{"formula": "orthorhombic CuBiH4", "sg": "#65", "case": "at 2 GPa", "xc": "PBE+D3(BJ)", "distance from hydrogen to the furthest atom in its first coordination sphere [angstrom]": 2.129, "volume change [%]": -3.571}
{"formula": "orthorhombic MgHgH3F", "sg": "#38", "case": "at 4 GPa", "xc": "DFT-PBEsol", "distance from hydrogen to the furthest atom in its first coordination sphere [angstrom]": 2.046, "volume change [%]": -7.870}
{"formula": "monoclinic H2MnO2", "sg": "#12", "case": "+1% uniaxial strain along [100]", "xc": "rev-vdW-DF2", "distance from hydrogen to the furthest atom in its first coordination sphere [angstrom]": 0.980, "mean transverse strain ε_trans [%]": -0.304}
{"formula": "monoclinic KLiH2O2", "sg": "#6", "case": "-2% biaxial strain in the (100) plane", "xc": "DFT-PBE", "distance from hydrogen to the furthest atom in its first coordination sphere [angstrom]": 0.973, "relative change in the (100) interplanar spacing [%]": 1.707}
{"formula": "orthorhombic NaOH", "sg": "#57", "case": "-0.75% biaxial strain in the (010) plane", "xc": "DFT-PBEsol", "distance from hydrogen to the furthest atom in its first coordination sphere [angstrom]": 0.988}
{"formula": "alpha-HGaO2", "sg": "Pnma", "case": "-0.75% uniaxial strain along [010]", "xc": "DFT-PBEsol", "distance from hydrogen to the furthest atom in its first coordination sphere [angstrom]": 1.043, "mean transverse strain ε_trans [%]": 0.185}
{"formula": "monoclinic TaVH", "sg": "#8", "case": "-3% biaxial strain in the (001) plane", "xc": "DFT-PBEsol", "distance from hydrogen to the furthest atom in its first coordination sphere [angstrom]": 1.920, "relative change in the (001) interplanar spacing [%]": 3.776}
{"formula": "orthorhombic Co2ZrSnH6", "sg": "#38", "case": "-1.6% biaxial strain in the (001) plane", "xc": "DFT-PBEsol", "distance from hydrogen to the furthest atom in its first coordination sphere [angstrom]": 1.704, "relative change in the (001) interplanar spacing [%]": 1.556}
{"formula": "orthorhombic MgCdHF3", "sg": "#63", "case": "+0.5% biaxial strain in the (001) plane", "xc": "DFT-PBEsol", "distance from hydrogen to the furthest atom in its first coordination sphere [angstrom]": 1.784, "relative change in the (001) interplanar spacing [%]": -0.527}
{"formula": "Hf2ZrTi3H6", "sg": "Pm", "case": "+2.4% uniaxial strain along [001]", "xc": "DFT-PBE", "distance from hydrogen to the furthest atom in its first coordination sphere [angstrom]": 2.405, "mean transverse strain ε_trans [%]": -0.678}
{"formula": "orthorhombic TiOHCl", "sg": "#25", "case": "+1.6% biaxial strain in the (001) plane", "xc": "DFT-PBEsol", "distance from hydrogen to the furthest atom in its first coordination sphere [angstrom]": 0.995, "relative change in the (001) interplanar spacing [%]": -1.048}
{"formula": "orthorhombic ScCrH2", "sg": "#47", "case": "-1% uniaxial strain along [001]", "xc": "DFT-PBEsol", "distance from hydrogen to the furthest atom in its first coordination sphere [angstrom]": 1.977, "mean transverse strain ε_trans [%]": 0.317}